| crystal | space group | system | theory | remark | result |
|---|---|---|---|---|---|
| baddeleyite-type hafnium(IV) oxide | - | La_{Hf}–Si_{Hf} pair | DFT-HSE06 | some electrons of La_Hf–Si_Hf(-3) may be the host's own | net spin moment (charge -3) 0 μB |
| monoclinic zirconium(IV) oxide | P2_1/c | V_{Zr} defect | DFT-HSE06 | v_Zr can rearrange into a lower defect | net spin moment (charge -4) 0 μB |